DFT results

[r2SCAN] 4H-SiC (space group P63mc), Ir on Si's site, on the hexagonal site of Si, net spin 1 μB at charge 0 and 2 μB at charge -1 (remark: this method missed its lab check): charge-state transition level (−1/0) referenced to the VBM = 1.98 eV, charge-state transition level (−1/0) under the CBM = 0.63 eV
[RPBE//rev-vdW-DF2] dissociation step *Al(C2H5)2F → *Al(C2H5)F + *C2H5 on the (110) facet of IrAl terminated by both Al and Ir: forward activation barrier from the adsorbed reactant = 0.10 eV, energy of the activated complex relative to the reactant in the gas phase = -0.87 eV